diamond cubic elemental silicon, substitutional gold atom adjacent to a substitutional nitrogen atom, -1 charge state, S = 1/2, symmetry close to Cs by DD-PBE0 on HSE06 geometries → net spin on all the Au atoms 0.19 electrons, net spin on all the N atoms 0.01 electrons, net spin on all the Si atoms 0.80 electrons